Calculated properties

Crystal; Symmetry; System; measured; Theory; Formation energy [eV/atom]
NiAl2O5; Pnnm; -; -; r2SCAN+U; -2.27
bismuth triselenide (Bi2Se3); #14; -; Bi2Se3 (R-3m): formation enthalpy -33.5 kcal/mol, or -0.291 eV/atom (298 K, high-temperature calorimetry); r2SCAN+rVV10; -0.39
ZrHf2FeN5; #8; -; -; DFT (r2SCAN); -1.45
Bi2Ba3; #167; -; -; r2SCAN+rVV10; -1.07
IrTiO4; #14; -; -; DFT (r2SCAN); -2.12
WRuO4N; #9; -; -; r2SCAN+rVV10; -1.42
Cr5Ge; #164; -; -; DFT (r2SCAN); 0.03
In2WN4; P4122; -; -; DFT (r2SCAN); -0.09
antiperovskite SnSr3O; -; -; -; r2SCAN+rVV10; -1.74
ZrY3O6; #148; -; -; DFT (r2SCAN); -3.68
thallium gallium ditelluride (TlGaTe2); #14; spin-paired calculation; -; r2SCAN+rVV10; -0.41
Rb7Si2O10N; #146; -; -; DFT (r2SCAN); -1.91
MgC; P21/m; -; -; r2SCAN+rVV10; 0.05
BiCo2Hf; #143; -; -; r2SCAN+rVV10; -0.16
Bi4Co4Ga4O21; P-3; no spin; -; r2SCAN+U+rVV10; -1.34
AlCa2Li9NF13; #107; -; -; DFT (r2SCAN); -3.26